Calculated properties

Ir$_{5}$CoAl$_{6}$ (No. 65), -1% uniaxial strain along [100]
functional: PET-OMat-S (machine-learned potential)
total energy per atom referenced to zero strain: 1.193 meV/atom
uniaxial stress σ (positive in tension): -2.849 GPa

cubic barium metastannate (No. 221), +3% biaxial strain in the (111) plane, other dimensions held
functional: PBE
total energy per atom referenced to zero strain: 23.06 meV/atom
mean in-plane normal stress in the tension-positive convention: 8.149 GPa

A15 trichromium silicide, +6.75% shear strain between [110] and [001]
functional: PET-OMat-S (machine-learned potential)
total energy per atom referenced to zero strain: 23.64 meV/atom
shearing stress: 9.684 GPa

CdHg$_{2}$Te$_{3}$ (No. 5), +1.5% uniaxial strain along [100]
functional: PET-OMAD-S (machine-learned potential)
total energy per atom referenced to zero strain: 0.674 meV/atom
uniaxial stress σ (positive in tension): 0.483 GPa

La$_{3}$FeAl$_{2}$O$_{9}$ (No. 123), +1% uniaxial strain along [001]
functional: PET-OMat-S (machine-learned potential)
total energy per atom referenced to zero strain: 0.791 meV/atom
uniaxial stress σ (positive in tension): 2.324 GPa

β-trisilicon tetranitride, +1% uniaxial strain along [0001]
functional: LDA
total energy per atom referenced to zero strain: 1.624 meV/atom
uniaxial stress σ (positive in tension): 4.984 GPa

TiSiC$_{2}$ (No. 186), -1.5% biaxial strain in the (0001) plane
functional: PET-MAD-S 1.6 (machine-learned potential)
total energy per atom referenced to zero strain: 7.021 meV/atom
mean in-plane normal stress in the tension-positive convention: -6.539 GPa

BiSbS3, sheet, -0.75% uniaxial strain in its plane, at right angles to a shortest lattice vector
functional: PET-OMat-S (machine-learned potential)
total energy per atom referenced to zero strain: 0.272 meV/atom
2D uniaxial stress σ (positive in tension): -0.433 N/m